Simulation summary

compound  space group  system  functional  remark  result
restructured pre-fluorinated monoclinic ZrO₂(1̄11) carrying F, following adsorption of 6.0 HF molecules per nm²  -  reaction HF(g) → HF(surface, split or whole), simulation cell with a 1.33 nm² cross-section parallel to the surface  HSE06//r²SCAN+rVV10  not checked against measurements; a rebuilt layer, which a real surface needn't reach  mean energy of reaction for building up this coverage from zero -0.97 eV; interval-averaged reaction energy (coverage from 4.5/nm² to the current coverage) -1.09 eV
gaseous IrH2F  -  name: fluorodihydridoiridium  ωB97M-V//ωB97X-D3(BJ)  -  Ir(5d) character of the hole left by vertical ionisation 78 %; F(2p) character of the hole left by vertical ionisation 12 %; Ir(6s) character of the hole left by vertical ionisation 8 %; rms radius of the hole orbital for vertical ionization 1.2 Å
MoP (112̄2) twin boundary (WC type)  -  -  LAK + Landauer transport  the same calculation in r2SCAN missed its lab check on pure metals' clean boundaries  areal resistance 2.17 fΩ m²; average probability of electron reflection 59.7 %; ballistic Landauer conductance per unit area 0.2749 ×10¹⁵ S/m²
isolated neutral Zr–Pb atom pair  -  most stable electronic state found, plus sign indicates excess positive charge on the Pb side  scalar-relativistic r²SCAN  -  electric dipole moment μ(r = 2.4 Å) -3.26 D; electric dipole moment μ(r = 2.6 Å) -2.30 D
one Ru adatom on O/Mo(110) (θ_O = 0.5 ML, 2×1 order, O in threefold hollows)  -  -  r²SCAN+rVV10  the adatom is metastable, as it's lower once it enters or rearranges the surface  shortest distance to an Mo atom at the most stable adsorption site 2.23 Å; zad − z_top(clean) at the lowest-energy site 0.57 Å; Bader charge at the preferred adsorption site -0.29 e; absolute Hirshfeld spin moment of the adatom at its most stable site 0.00 μB
B2 ScRh  Pm3̄m  relaxed using the r2SCAN functional  r²SCAN + spin-orbit coupling + Boltzmann transport with a constant mean free path  the same calculation in r2SCAN missed its lab check  1/(e·abs(mean RH)) at 295 K 3.87 ×10²² cm⁻³; Hall mobility per nm of mean free path at 295 K 0.898 cm² V⁻¹ s⁻¹
a-InGaZnO₄ cooled at a rate of 3 × 10¹² K/s  -  O vacancy (charge +1; the missing O was bonded to 1 In, 1 Ga and 2 Zn; nearest metals Ga at 1.8 Å, Zn at 1.9 Å, In at 2.5 Å, Zn at 2.8 Å and Ga at 3.6 Å)  HSE06 on r²SCAN geometries  not checked against measurements; a learned potential made the glass; it may ionize in a larger cell; this form is never the stable one in HSE06  In, Ga and H hyperfine-induced ESR width (SD of the full spectrum about its centre) 107.1 mT; standard deviation of the full EPR spectrum due to In, Ga and H hyperfine splittings excluding the largest-contributing nucleus 26.8 mT; spin-density participation ratio normalised to a cell of about 170 atoms 0.035
[In(SO₃)(H₂O)₅]⁺ in aqueous solution  -  pentagonal bipyramidal, singlet, ligand bound by 2 O; ligand, in any protonation state: sulfite  B3LYP-D4/C-PCM with no outer waters  -  shortest In–O(ligand) bond length 2.249 Å; longest bond length from In to the ligand's O 2.263 Å; shortest In–O(water) distance 2.219 Å; longest In–O(H2O) bond 2.301 Å
TiSnSb  Fddd  r2SCAN-relaxed structure, a < b < c  r²SCAN  -  Sharvin conductance per unit area through the (001) plane 0.285 ×10¹⁵ S/m²; Sharvin conductance per unit area through the (100) plane 0.360 ×10¹⁵ S/m²; Sharvin conductance per unit area through the (010) plane 0.376 ×10¹⁵ S/m²; Sharvin conductance per unit area through the (110) plane 0.372 ×10¹⁵ S/m²; Sharvin conductance per unit area through the (101) plane 0.358 ×10¹⁵ S/m²; Sharvin conductance per unit area through the (011) plane 0.367 ×10¹⁵ S/m²
gaseous Mn(MeCp)(CO)3  -  name: tricarbonyl(methylcyclopentadienyl)manganese  r²SCAN-D4//ωB97X-D3(BJ)  not checked against measurements; the double hybrid and the other functionals disagree; a structure keeps a stray imaginary mode; the ion is at best metastable; a dipole-bound anion wouldn't show in this basis  AEA 0.20 eV
CaCd₂  Imma  r2SCAN-relaxed structure, a < b < c  r²SCAN  -  average Fermi velocity 7.04 ×10⁵ m/s
C interstitial at the asymmetric Σ27 (1 4̄ 1)/(1̄1 4̄ 5) grain boundary in fcc Rh (35.4° misorientation)  -  MLIP stability rank 1/129 (rank 1 most stable), solute coverage 1.09 atoms/nm²  r²SCAN  not checked against measurements  segregation energy relative to the most stable bulk Rh site (negative = bound) -1.20 eV